Calculated properties

## cobalt metal (space group P6_3/mmc), molybdenum solute on a cobalt site at an edge ⟨a⟩ dislocation on the basal plane, Burgers vector b = 1/3⟨11-20⟩, dislocation line ∥ ⟨1-100⟩, glide plane (0001), defect spacing along the line 8.7 Å
RPBE results
dNN(Mo) in the bulk: 2.54 Å
Löwdin charge of Mo in the bulk: -0.11 e
Hirshfeld moment on the Mo atom in the bulk crystal: 0.67 μB